When a neutral Sc vacancy in Sc4MoAl3 intermetallic (I4/mmm) (supercell of 32 atoms) is calculated with DFT-LDA, the density of states within about 0.4 eV of the Fermi energy is 0.789 states/eV per atom.

When Ba3Ge2Si2 (Immm) is calculated with HISS, the density of states within about 0.4 eV of the Fermi energy is 0.418 states/eV per atom.